DFT results

At the r²SCAN level, Mg2Ag3Cd3 in P-6m2 (uniaxially strained by -1.6% along [1-100]) shows a lattice parameter along the a axis of 5.974 Å, a unit-cell parameter c of 4.809 Å, a crystal density of 7.837 g/cm³, a mean nearest-neighbour (NN) spacing of 2.955 Å, a minimum first-shell distance around Mg of 2.952 Å and a longest Mg bond length in the first coordination shell of 3.039 Å. According to HSE, InSc3N3Sb in P3m1 has a computed band gap E_g of 0.00 eV. According to rev-vdW-DF2, ReSSe in Cm (remark: without LO-TO splitting) has a highest optical phonon frequency at Γ of 383 cm⁻¹. At the PET-OMat-S (machine-learned potential) level, ordered Hg0.6Zn0.4S in Cm (remark: without LO-TO splitting) shows a highest optical phonon frequency at Γ of 296 cm⁻¹. According to TASK, Cd2Zn2Se3Te in P3m1 has a computed minimum vertical band gap of 1.171 eV. According to vdW-DF-C09, Hf2VS4Te2 in P3m1 has a total magnetic moment per atom of 0.13 μB/atom. According to AM05, Mg3Zn3Se4Te2 in P3m1 has a reciprocal of the direction-averaged inverse hole effective mass of 0.451 m_0. According to r²SCAN, Zr2FeGaC in P4/mmm (remark: not the ground state) has an E_f of -0.52 eV atom⁻¹. At the LAK level, caesium lead triiodide in Cmcm shows a computed band gap E_g of 2.90 eV. According to r²SCAN, Cd2HgS2Te in Cm has a cell volume per atom of 28.6 Å3/atom. At the HSE level, HfNbCoSi2 in C2/m shows a density of states within about 0.2 eV of the Fermi energy of 0.367 states/eV per atom. At the GGA-PBEsol level, Hf2ZrVN4 in Pmmm (under 9 GPa) (remark: doubtful: the cells may be in different spin or electronic states, so their differences needn't come from the stated change) shows a total magnetic moment per atom of 0.10 μB/atom. At the GGA-PBEsol level, Sr2NiO4 in Fd-3m shows a total magnetic moment per atom of 0.57 μB/atom. According to MS-PBEl, Si2H4O2SSe in Pc has a reciprocal of the direction-averaged inverse hole effective mass of 2.749 m_0. According to GGA-PBEsol, TaMnCo6 in P4/mmm (using the TaMnRh6 cell parameters) has a density of states within about 0.2 eV of the Fermi energy of 1.439 states/eV per atom, a spin polarization P close to the Fermi level of -71.84 % and a maximum local spin moment of 3.437 Bohr magnetons. At the GGA-PBEsol level, Fe2MnB2 in P4/mbm shows a bulk modulus K of 249 GPa. According to LDA, A15 Nb3Ir (uniaxially strained by +1% along [111]) has a computed band gap E_g of 0.00 eV. In the lab, unstrained Nb3Ir (A15, Pm-3n) shows a band gap of 0 eV (a metal, no gap). According to r²SCAN, Mg3Sc2Co2 in C2/m has a density of states within about 0.2 eV of the Fermi energy of 0.607 states/eV per atom. At the SevenNet-0 (machine-learned potential) level, Sr2Bi2S7 in Imma shows an E_f of -0.75 eV atom⁻¹. According to GGA-PBEsol, NiRu in Pm-3m has a cell volume per atom of 11.9 Å3/atom. At the HSE level, NaCuCdS2 in P3m1 (at 3 GPa) shows an electron effective mass of 0.21 m_0. According to GGA-PBEsol, MgCdHg2Te4 in Pmm2 has a lowest optical-branch frequency at the BZ center (negative for an imaginary mode) of 21.73 cm⁻¹. At the HSE level, orthorhombic caesium lead bromide shows an E_f of -1.47 eV atom⁻¹. At the GGA-PBEsol level, Cs4Ag4Tl4BiSb3 in R3m shows a cell volume per atom of 35.1 Å3/atom.